Calculated properties

Calculations on orthorhombic LaCrO3 (temperature: 600) with Boltzmann equation in r2SCAN+U yield a mean relative phonon linewidth at 600 K (BTE, r2SCAN+U) of 4.21 % and a proportion of κ_lat due to intermode phonon tunnelling at 600 K (Boltzmann transport, r²SCAN+U) of 18.68 %.